Crystal & Symmetry & Theory & Remark & Alloy formation enthalpy from the F-43m parent compounds ZnO and LaO [meV per atom] \\
\hline
La3ZnO4 & #215 & DFT-PBE & doubtful: the cell and its end members may not have kept one structure & -91.15 \\